Calculated properties

r²SCAN predicts that BiLi2RbBr6 in R-3 has an electron effective mass of 0.88 m0. GGA-PBEsol gives Mg2CuGaTe4 in I-42m (remark: doubtful) an electron effective mass of 0.11 m0. r²SCAN predicts that Ca2ZnO3 in Cc has an electron effective mass of 0.41 m0. BLYP predicts that Zn2SnSiP4 in I-4 has an electron effective mass of 0.09 m0. r²SCAN predicts that CdPb2S3 in Immm (remark: doubtful) has an electron effective mass of 0.26 m0. mBJ gives HfPtO4 in I41md an electron effective mass of 1.27 m0. r²SCAN predicts that PtSn2S6 in P-3m1 has an electron effective mass of 0.46 m0. PBEsol+D3(BJ) predicts that zinc silicon nitride in R-3m (+1.6% uniaxial strain along [0001]) has an electron effective mass of 0.45 m0. PBEsol+D3(BJ) predicts that ordered BeSnP1.5Sb0.5 in C2 has an electron effective mass of 0.34 m0. SOGGA gives Ag2PbCdCl6 in R3 (remark: doubtful) an electron effective mass of 2.31 m0. GGA-PBEsol gives MgHgZn2S4 in R3m an electron effective mass of 0.14 m0. GGA-PBEsol predicts that ordered Ba0.25Sr0.25Ca0.5I2 in Immm has an electron effective mass of 0.55 m0. N12 gives Al2CdGeN4 in I-42m an electron effective mass of 0.26 m0. GGA-PBEsol gives CaZn3Te4 in P-4m2 an electron effective mass of 0.12 m0. r²SCAN gives ordered Ca2SnSe0.5S3.5 in Pm an electron effective mass of 0.34 m0. r²SCAN+D3(BJ)-ATM gives AgYSrSeTe2 in Cmcm an electron effective mass of 0.55 m0.